Simulation summary

At the DFT-PBEsol level, Fe3Al in P63/mmc (pressurized to 12 GPa) shows an avg. NN distance rNN of 2.435 Å and a minimum nearest-neighbour distance for Fe of 2.412 Å.
At the revPBE+D3(BJ) level, ordered MgS0.5Se0.5 in P3m1 (pressurized to 2 GPa) shows a calculated energy band gap of 3.1 eV.
At the PBE0@PBE level, ordered Cd0.5Zn0.5S in Cm (+3.6% shear deformation between [100] and [010]) shows a calculated smallest valence-to-conduction band gap at the same k-point of 3.244 eV.
According to DFT-PBE, Sm3YFe8P8 in P4/mmm has a cell parameter a of 3.832 Å and a c of 19.53 Å.